Simulation summary

When the band of the antisymmetric Si-O stretch of O bonded to two Si (one mode per cell) at the reacting site before the step O-SiMe3* + AlMe2(OiPr) → O-AlMe(OiPr)* + SiMe4 (earlier: SiMe3(NMe2) binds at O-H and loses NMe2 as HNMe2) on α-cristobalite SiO₂(101) surface with 4.9 single silanol groups per nm² (cell area 1.6 nm²) is calculated with rev-vdW-DF2 (remark: not checked against measurements), the absolute IR intensity A per cell (E-field perpendicular to the surface) is 330 km/mol.